Calculated properties

## Mg2CaAs2 [P-3m1]
r2SCAN with HSE06 band edges results
p-type pinning level above the valence band edge: -0.46 eV
n-type pinning energy below the conduction band minimum: -0.18 eV

## NaPbB5O9 [P21/c]
r2SCAN with HSE06 band edges results
p-type pinning level above the valence band edge: 1.61 eV
n-type pinning energy below the conduction band minimum: 1.80 eV

## ZrCuSiAs-type ZnLaAsO [P4/nmm]
r2SCAN with HSE06 band edges results
p-type pinning level above the valence band edge: -0.87 eV
n-type pinning energy below the conduction band minimum: 0.20 eV

## ThNBr [P4/nmm]
r2SCAN+rVV10 with HSE06 band edges results
p-type pinning level above the valence band edge: 0.96 eV
n-type pinning energy below the conduction band minimum: -0.73 eV

## ScI3 [R-3]
r2SCAN+rVV10 with HSE06 band edges results
remark: only lower bounds
p-type pinning level above the valence band edge: 0.04 eV
n-type pinning energy below the conduction band minimum: -0.70 eV

## ordered CdTe0.2S0.8 [I-4m2]
r2SCAN+rVV10 with HSE06 band edges results
p-type pinning level above the valence band edge: -0.24 eV
n-type pinning energy below the conduction band minimum: -0.56 eV

## ordered Sc0.125Ga0.875N [Cm]
r2SCAN with HSE06 band edges results
p-type pinning level above the valence band edge: 0.63 eV
n-type pinning energy below the conduction band minimum: -0.93 eV

## ordered LiTa0.125Nb0.875O3 [R3]
r2SCAN with HSE06 band edges results
remark: only lower bounds
p-type pinning level above the valence band edge: 2.21 eV
n-type pinning energy below the conduction band minimum: 0.49 eV

## Mg2SiO4 [P-3m1]
r2SCAN with HSE06 band edges results
remark: only lower bounds
p-type pinning level above the valence band edge: 1.31 eV

## ordered AgGaSe1.5S0.5 [C2]
r2SCAN with HSE06 band edges results
p-type pinning level above the valence band edge: -0.16 eV
n-type pinning energy below the conduction band minimum: 0.36 eV

## zinc blende CdS [F-43m]
r2SCAN with HSE06 band edges results
p-type pinning level above the valence band edge: -0.05 eV
n-type pinning energy below the conduction band minimum: -0.96 eV

## NaCsTe [P4/nmm]
r2SCAN+rVV10 with HSE06 band edges results
p-type pinning level above the valence band edge: -0.26 eV
n-type pinning energy below the conduction band minimum: -0.41 eV